Computed values

Formula  Space group  Case  Theory  Mean density of states in a window of roughly ±0.4 eV centred on EF [states/eV per atom]
Sc4BBr3Cl2  P-1  S substituting for Br (site 1 of 2), 1 in 9  r2SCAN  0.372